DFT results

We ran HSE06 (partly with r2SCAN force constants) + T-matrix and Boltzmann transport on Ni replacing Ga in beta-Ga2O3 (octahedral Ga site, charge -1, 2 unpaired electrons, no free-carrier scattering, 1e20 defects/cm³) (remark: the same calculation in r2SCAN missed its lab check on dopants that give free carriers; leaves out scattering by the defect's spin or reorientation; the longest shear waves are probably too slow) and found that its mean inverse phonon lifetime at 1 THz from the defect mass difference alone is 0.0020 ns⁻¹. We ran DFT (r2SCAN) on the oxygen monovacancy (V_O) in rutile GeO2 (P42/mnm) (charge state +2) (remark: a lower structure may have been missed; this charge state may not be the stable one) and found that its germanium–vacancy separation for the 2 closest germanium atoms is 2.11 Å, its separation between the vacant lattice site and its 3rd nearest germanium atom is 2.15 Å and its d(vacancy–O) for the closest O is 2.26 Å. When the initial uptake of tetrakis(dimethylamido)hafnium after the inhibitor N,N-dimethylaniline (100 Pa; a full layer wherever it stays) on pristine W(110) compared with an amorphous Si3N4 surface carrying 4.3 NH2 and 4.3 NH groups per nm² (precursor pressure at the surface 10 Pa) is calculated with transition-state theory on r2SCAN+rVV10 (no better than guessing on published processes) (remark: this method missed its lab check on sticking probabilities; first steps on ideal surfaces, not a film's selectivity; one patch of a glass that a learned potential made; the slab has a lower form; this approach missed its lab check on selectivity; uptake on W(110) is rough), the log10 of the uptake rate ratio of W(110) to Si3N4 at 150 °C is -14.2, the log10 of the uptake rate ratio of W(110) to Si3N4 at 250 °C is -11.8 and the log10 of the uptake rate ratio of W(110) to Si3N4 at 350 °C is -10.0. When XeF2 adsorbed on hydroxylated monoclinic HfO2(-111), with 2.3 terminal OH and 2.3 bridging OH per nm² (coverage 0.76 per nm², intact) is calculated with RPBE-D3//r2SCAN+rVV10 (remark: not checked against measurements; at best metastable, as a reacted form is lower in r2SCAN+rVV10), the adsorption energy (negative if bound) is -0.72 eV. We ran RPBE//rev-vdW-DF2 on the reaction Al(CH3O)* → Al* + CH3O* on Al-terminated Al3Ta(110) (remark: this method puts whole depositions too far uphill) and found that its ΔE_r (each adsorbed species calculated separately) is -0.36 eV. When gaseous CuCp(OH) (name: (cyclopentadienyl)(hydroxo)copper) is calculated with ωB97M-V//ωB97X-D3(BJ), the weight of C-centered 2p orbitals in the rearranged anion's excess-electron orbital is 65 %, the weight of Cu-centered 3d orbitals in the rearranged anion's excess-electron orbital is 31 % and the root-mean-square (RMS) radius of the attached electron's orbital in the structurally rearranged anion is 1.9 Å. When an H atom (neighbours Zn at 1.72 Å (which has 3 O), Zn at 1.72 Å (3 O), In at 2.34 Å (5 O); nearest O at 2.64 and 2.67 Å) at an O vacancy holding one H (charge +1; as H on metal; the missing O was bonded to 2 In and 2 Zn; nearest metals Zn at 1.8 Å, Zn at 1.9 Å, In at 2.2 Å, In at 2.6 Å and Ga at 3.4 Å) in amorphous In-Ga-Zn oxide (In:Ga:Zn = 2:1:2) is calculated with HSE06 on r2SCAN geometries (remark: such values missed their lab check, which had only other elements; a learned potential made the glass), the C_Q (e²qQ/h) of ²H is -0.042 MHz and the quadrupolar asymmetry is 0.81. When a surface Mo atom (bonded to 2 O and 10 Mo, and to O of the adsorbate; 1.1 Å below the adsorbate-free surface's top heavy atom) beside intact adsorbed W(CO)6 on O(2×1)/Mo(110) with threefold-hollow adsorption at θ_O = 0.5 (surface concentration Γ = 0.89 nm⁻²) is calculated with r2SCAN on r2SCAN+rVV10 geometries (remark: at best metastable, as a reacted form is lower), the atoms-in-molecules (AIM) charge on Mo in the ground state is 0.68 e and the Bader atomic charge q(Mo) in the core-hole final state, hole charge counted is 0.22 e. When the reaction C4H9S* → C4H8 + SH* at a full inhibitor layer of butanethiol (bound by BuSH → C4H9S* + H*; 0.7 per nm²) on dried a-SiO2 with strained, exposed Si sites and 1.4 free OH/nm² (surface cell area 1.45 nm²) is calculated with transition-state theory on r2SCAN+rVV10 (remark: this method missed its lab check on layers' densities and losses; one patch of a glass that a learned potential made; the slab has a lower form), the Arrhenius activation energy in the forward direction at 250 °C is 2.35 eV, the logarithmic forward prefactor log10(ν_f/s⁻¹) at 250 °C is 14.4, the log10 of the forward rate coefficient in s⁻¹ at 250 °C is -8.2 and the base-10 logarithm of the reverse rate coefficient in s⁻¹ at 250 °C is -2.4. When Al-substituted Pbca HfO2 (antipolar orthorhombic), Al/(all cations) = 6.25%, compensating O vacancy site fraction = 1.56% (Hf30Al2O63 SQS supercell, one configuration, matched to the polar phase's (001) plane at -3% biaxial strain, own lowest-energy orientation) is calculated with r2SCAN+rVV10 (remark: not checked against measurements), the pseudocubic lattice parameter, shortest axis is 4.848 Å, the pseudocubic lattice parameter b_pc, with a_pc ≤ b_pc ≤ c_pc is 5.066 Å and the longest pseudocubic lattice parameter is 5.230 Å. When wurtzite ZnO(0001), hydroxylated at 5.6 bridging OH per nm², with F substituted for 1.8 OH per nm² (1.08 nm² supercell) is calculated with r2SCAN+rVV10 (remark: the polar slab has an unscreened field), the Q_Bader (mean) of added F bound to 3 Zn is -0.80 e and the d(F-Zn), mean for added F bonded to 3 Zn is 2.189 Å. We ran r2SCAN+rVV10 on SiH3(NiPr2)/Ru(0001), clean surface (adsorbed without dissociation, 0.99/nm²) (remark: at best metastable, as a reacted form is lower in r2SCAN+rVV10) and found that its closest bonding distance of adsorbate H to surface Ru is 1.97 Å, its largest C-H bond length change upon adsorption is 0.073 Å, its largest C-N bond length change upon adsorption is -0.032 Å and its largest Si-N bond length change upon adsorption is 0.029 Å.